{"compound": "Co5AlIn2", "space_group": "I4/mmm", "method": "WC", "remark": "doubtful: it includes the strain energy of another functional's geometry", "energy of mixing from Co5Al3 and Co5In3 in the Im-3m structure [meV/atom]": 47.69}